DFT results

ordered ScIn0.5Ga0.5S3 (space group P-6m2, #187) by MACE-MPA-0 (machine-learned potential) -> single-crystal elastic constant C44 29.83 GPa, Poisson's ratio νH in the Hill approximation 0.378, longitudinal wave speed cL in a polycrystal 5.486 km s⁻¹, polycrystalline transverse sound velocity 2.429 km s⁻¹, Debye temperature from elastic wave velocities 290.1 K
Li6CuZn (space group P-6m2, #187) by PET-OMAD-S (machine-learned potential) -> single-crystal elastic constant C44 9.25 GPa, Poisson's ratio νH in the Hill approximation 0.302, longitudinal wave speed cL in a polycrystal 4.120 km s⁻¹, polycrystalline transverse sound velocity 2.192 km s⁻¹, Debye temperature from elastic wave velocities 292.1 K
Hf4CN2 (space group I4/mmm, #139) by SevenNet-0 (machine-learned potential) -> single-crystal elastic constant C44 69.46 GPa
ordered Hg0.4Zn0.6S0.8Se0.2 (space group R3m, #160) by PET-MAD-S 1.6 (machine-learned potential) -> single-crystal elastic constant C44 19.90 GPa
Pb2TiSnO6 (space group P4/mmm, #123) by MACE-MPA-0 (machine-learned potential) -> single-crystal elastic constant C44 80.18 GPa
GeCuPF (space group P4/mmm, #123) by PET-MAD-S 1.6 (machine-learned potential) -> single-crystal elastic constant C44 29.86 GPa, Poisson's ratio νH in the Hill approximation 0.289, longitudinal wave speed cL in a polycrystal 5.328 km s⁻¹, polycrystalline transverse sound velocity 2.900 km s⁻¹, Debye temperature from elastic wave velocities 391.8 K
InGa2As3 (space group P63mc) by DFT (PBE) -> single-crystal elastic constant C44 26.68 GPa, Poisson's ratio νH in the Hill approximation 0.258, estimated Vickers hardness (empirical correlation) 4.793 GPa, longitudinal wave speed cL in a polycrystal 4.342 km s⁻¹, polycrystalline transverse sound velocity 2.482 km s⁻¹, Debye temperature from elastic wave velocities 278.1 K
CaCdAsCl (space group P-6m2) by DFT (PBE) (remark: doubtful) -> single-crystal elastic constant C44 10.51 GPa, Poisson's ratio νH in the Hill approximation 0.347, longitudinal wave speed cL in a polycrystal 3.866 km s⁻¹, polycrystalline transverse sound velocity 1.871 km s⁻¹, Debye temperature from elastic wave velocities 201.9 K